Simulation summary

CCSD(T)//ωB97X-D3(BJ) gives the gas-phase channel e⁻ + CuCl·C5H5N → CuCl + C5H5N•⁺ + 2 e⁻ (py: pyridine) (remark: not checked against measurements) a thermochemical reaction threshold ΔE(0 K) of 11.35 eV.

transition-state theory on rev-vdW-DF2//r2SCAN+rVV10 predicts that the reaction GeH4(g) → GeH3* + H* (dissociative adsorption; GeH3 goes to the N atom and H to the Al atom) at two bonded surface atoms (bare Al and bare N) on pristine (11-20) facet of AlN (1.07 nm² supercell) (remark: r2SCAN+rVV10 missed its lab check on barriers) has a log10 of the reaction rate per free site (s⁻¹) from the gas phase at 1 Torr and 1100 °C of 1.6, a log10 of the reaction rate per free site (s⁻¹) from the gas phase at 1 Torr and 1350 °C of 1.8, a log10 of the reaction rate per free site (s⁻¹) from the gas phase at 1 Torr and 1600 °C of 1.9, a common logarithm of the rate coefficient in s⁻¹ for reaction from the adsorbed state at T = 1100 °C of 9.4, a common logarithm of the rate coefficient in s⁻¹ for reaction from the adsorbed state at T = 1350 °C of 9.8 and a common logarithm of the rate coefficient in s⁻¹ for reaction from the adsorbed state at T = 1600 °C of 10.0.

r2SCAN + T-matrix and Boltzmann transport predicts that Sr_{Ga} in β-gallium sesquioxide (C2/m) (octahedrally coordinated Ga site, q = -1, defect density 1e20 cm⁻³, without phonon-carrier scattering, orientation-averaged) (remark: this method missed its lab check on dopants that give free carriers; the defect's scattering is probably a little low) has a lattice thermal conductivity at room temperature with a boundary scattering length of 20 nm of 5.18 W/m·K, a lattice thermal conductivity at room temperature with a boundary scattering length of 100 nm of 7.78 W/m·K and a lattice thermal conductivity at room temperature with a boundary scattering length of 1000 nm of 11.3 W/m·K.

r2SCAN predicts that C migration by the interstitial mechanism in TiSi2 (Cmcm) (remark: not checked against measurements) has an activation barrier for 3D migration neglecting zero-point vibrational energy of 1.98 eV and a ZPE-corrected migration barrier for 3D diffusion of 1.93 eV.

r2SCAN gives heavily copper-doped ZnSe (F-43m, 1.4×10²¹ dopant atoms/cm³ on 6.25% of the zinc sites) (periodic dopants in charge state q = 0, undoped lattice parameters from r2SCAN, w/o SOC) (remark: not checked against measurements) a Fermi level position below the valence band maximum of the undoped host at the same hole concentration with a jellium background of 0.223 eV.

r2SCAN+rVV10 predicts that a vacuum-separated HfO2 (-111) slab containing 5 cation layers and constructed from the monoclinic structure (space group P21/c) (H2O coverage of 6 per 44 Å² on each side) (remark: not checked against measurements) has a relative change in interlayer spacing from the bulk value for cation layers 1 and 2 (layer 1 at the surface, mean of the two faces) of 0.0 % and a relative change in interlayer spacing from the bulk value for cation layers 2 and 3 (layer 1 at the surface, mean of the two faces) of 0.2 %.

PBEsol on r2SCAN geometries predicts that vacancy-mediated Fe diffusion in tantalum(IV) carbide (Fm-3m) (occupying the Ta lattice site, associated with a missing Ta atom) has a Fe magnetic moment at the saddle point of 1.43 μ_B.

LAK on r2SCAN geometries predicts that an O atom (of a hydroxyl; neighbours Ga at 1.88 Å (which has 4 O), Zn at 1.96 Å (4 O); H at 0.993 Å; 0.99 Å from the defect) at interstitial H (charge +1; as a hydroxyl; nearest metals Zn at 2.4 Å, Ga at 2.4 Å, Zn at 2.5 Å, Zn at 2.7 Å and Ga at 2.9 Å) in amorphous GaZnO_x (Ga/Zn = 1/2) (remark: such values missed their lab check; a learned potential made the glass) has a ¹⁷O quadrupole coupling constant (C_Q) of 5.74 MHz and an EFG asymmetry parameter η of 0.79.

optB88-vdW//rev-vdW-DF2 predicts that the reaction Ir(hfac)(CO)2(g) → Ir(s) + 15/4 C(s) + 5/4 CF4(g) + 2 CO2(g) + HF(g) (hfac: hexafluoroacetylacetonate) (remark: this method missed its lab check, putting depositions too far uphill) has a ΔE_elec of reaction of -3.18 eV, a thermodynamic driving force as ΔG of reaction at 200 °C, each gas at 1 bar of -5.28 eV, a thermodynamic driving force as ΔG of reaction at 300 °C, each gas at 1 bar of -5.68 eV and a thermodynamic driving force as ΔG of reaction at 400 °C, each gas at 1 bar of -6.08 eV.

r2SCAN gives a Zn atom (with a share of the trapped electrons; neighbours O at 1.94, 1.99 and 2.17 Å; nearest metal Zn at 2.44 Å; 1.83 Å from the defect) at an O vacancy holding one H (charge -1; as H on metal; the missing O was bonded to 4 Zn; nearest metals Zn at 1.8 Å, Zn at 1.8 Å, Zn at 2.0 Å, Zn at 2.1 Å and Zn at 2.9 Å) in amorphous InZnO_x (In/Zn = 1/2) (remark: not checked against measurements; a learned potential made the glass; it may ionize in a larger cell; metals trap two of the electrons, and in HSE06 such forms are almost never as stable as charge +1; without the cell's charged background, about 0.2 eV higher per unit of positive charge; with the core hole its sign may differ) an initial-state Zn 1s core-level shift (CLS) from the mean Zn binding energy in the defect-free film of 0.98 eV and a ΔEB(Zn 1s, initial state) with respect to the same site in the defect-free cell of 0.92 eV.

r2SCAN+rVV10 predicts that a surface In atom (bonded to 5 O; 1.3 Å below the adsorbate-free surface's top heavy atom) beside the adsorbed product of the step O-H* + ZrCp(NMe2)3 → O-Zr(C5H5)(NMe2)2* + HNMe2 on hydroxylated bixbyite In2O3(111), with 3.4 bridging OH per nm² (coverage 0.56 per nm²) (remark: the product may have lower forms) has a distance from In to its nearest bonded O neighbour of 2.13 angstrom and a distance from In to its farthest bonded O neighbor of 2.28 angstrom.

ωB97X-D3(BJ) predicts that the gas-phase protolysis SiH2(CH3)(N(CH3)2) + H2 → SiH3N(CH3)2 + CH4 has a molar reaction entropy ΔrS at T = 298 K and p = 1 bar of 22.5 J/(mol K) and a ΔZPE of reaction of 15.1 kJ mol⁻¹.

r2SCAN gives the N_{O}-C_{O} associate in alpha-aluminum(III) oxide (global-minimum configuration found for each charge state) (remark: not checked against measurements) a defect relaxation volume for q = 0 of 6.6 Å3.

rev-vdW-DF2 predicts that IrCl adsorbed on Ir(111) already carrying 3.9 N adatoms per square nanometre (surface cell area 1.03 nm²) has a Bader charge on the adsorbate (net) of 0.18 e, a Δφ on adsorption of 0.06 eV and a harmonic ν_max of the adsorbate of 387 cm-1.

LAK on r2SCAN geometries predicts that an O atom (bonded to 1 In, 1 Ga and 1 Zn; to 2 In, 1 Ga and 1 Zn without the defect; 2.90 Å from the defect) at interstitial H (charge -1; as H on metal; nearest metals Zn at 1.7 Å, In at 1.9 Å, In at 2.2 Å, In at 2.8 Å and In at 3.2 Å) in amorphous In-Ga-Zn-O (In:Ga:Zn = 3:1:2) (remark: such values missed their lab check; a learned potential made the glass; usually not the lowest form at this charge) has a ¹⁷O quadrupole coupling constant (C_Q) of 2.49 MHz.

RPBE + defect scattering theory gives interstitial N next to a vacancy of Cu in CuAl (C2/m) (vacancy on the 4i Cu site whose nearest neighbor is Al at 2.49 Å, cell with β = 125°) (remark: not checked against measurements) a direction-averaged residual resistivity per atomic percent in the dilute limit of 21.4 μΩ cm per at.%.

DD-r2SCAN predicts that B_{N} in hexagonal boron nitride (total magnetic moment 1 μB for q = +1 and 0 μB for q = 0) (remark: one vibration describes it poorly; such values missed their lab check) has a S (q = +1, from the q = 0 geometry) of 20, an effective mode energy in charge state +1, one-dimensional +1/0 configuration coordinate of 30 meV, a S (q = 0, from the q = +1 geometry) of 93, an effective mode energy in charge state 0, one-dimensional +1/0 configuration coordinate of 16 meV and a PL FWHM (0 K, electron capture, initial charge +1) of 0.39 eV.

HSE06 predicts that H interstitial near the polar-face interfaces of SiO2 on 4H-SiC, model 3 (0.1 Å into the amorphous SiO2 from interface 2, the C face, (000-1), of 4H-SiC against SiO2, bonded to 1 C at charge +1, bonded to 1 Si at charge -1) (remark: one site in one model; a metastable level; its depth differs with its charge; this method missed its lab check) has a Fermi level above the 4H-SiC VBM at which charge states 0 and -1 have equal formation energy of 1.52 eV, a 0/-1 transition level below the CBM of 4H-SiC of 1.61 eV, a thermodynamic transition level ε(0/-1) relative to the valence band maximum of amorphous SiO2 of 4.16 eV and a thermodynamic transition level (0/-1), energy below the conduction band minimum of amorphous SiO2 of 3.32 eV.

r2SCAN+rVV10 on rescaled PBEsol geometries predicts that the (10-10) surface of Co (P63/mmc) (unreconstructed, terrace ending in a close pair of planes) (remark: not checked against measurements) has a γ_surf of 2.68 J m-2. As measured, Co (Fm-3m) has a mean surface energy of 2.282 J/m² (high temperature, near melting point).

ωB97X-D3(BJ) predicts that the product complex of the gas-phase abstraction SiH(N(CH3)2)3 + F → SiH(N(CH2)(CH3))(N(CH3)2)2 + HF (doublet) has a r(C–H) of the scissile bond of 1.80 angstrom, a bond order (Mayer) of the C–H bond broken on going from reactants to products of 0.22, a d(F–H) for the bond formed by the reaction of 0.97 angstrom and a fluorine-hydrogen bond order from Mayer analysis for the bond that the reaction forms of 0.84.

r2SCAN predicts that the Vac_{Al}-N_{i} associate in Al4Ca (I4/mmm) (vacancy on the 4e Al site, in a hole beside the vacant site) (remark: not checked against measurements) has a relative formation energy of N (most stable site = 0) under extreme Al-rich conditions, at which a native defect forms at no energy cost of 0.67 eV, a relative formation energy of N (most stable site = 0) under extreme Ca-rich conditions, at which a native defect forms at no energy cost of 0.00 eV and a defect formation energy relative to the lowest-energy N site, with chemical potentials halfway between their extremes of 0.31 eV.

r2SCAN gives the Vac_{O}-Mg_{Cu} associate in cuprite (red copper oxide) (global-minimum configuration found for each charge state) (remark: not checked against measurements) a min eig(Pij), elastic dipole tensor, q = -1, EF − E_VBM = 0 (positive for expansion) of -28.4 eV, an intermediate principal value of the force dipole tensor (elastic dipole, positive for dilation of the crystal) in the -1 charge state, EF at the valence band top of -23.1 eV and a largest elastic dipole eigenvalue at charge -1, Fermi energy at the valence-band maximum (positive if the lattice expands) of -18.9 eV.

harmonic transition-state theory on rev-vdW-DF2 predicts that the reaction IrCl* → Ir* + Cl* on Al/Ir-terminated IrAl(110) precovered with 3.9 I per nm² (1.02 nm² cell) (remark: this method missed its lab check on clean surfaces' barriers) has a log₁₀ of the forward rate constant kf (s⁻¹) at 200 °C of 7.3, a log₁₀ of the forward rate constant kf (s⁻¹) at 300 °C of 8.2, a log₁₀ of the forward rate constant kf (s⁻¹) at 400 °C of 8.9 and a lg(k_rev/s⁻¹) at 300 °C, site-normalised, unit coverages of 10.2.

r2SCAN+rVV10 predicts that O vacancy near the amorphous HfO2/amorphous SiO2 interface (model 2) (1.2 Å into the amorphous SiO2 from interface 1, total charge 0, reaction: Si-Si + HF → Si-F + H-Si) (remark: one path at one site in one model; an end point may not be fully relaxed; may include a change elsewhere in the stack; the reactants have a lower arrangement; not checked against measurements) has a forward activation energy of 1.57 eV.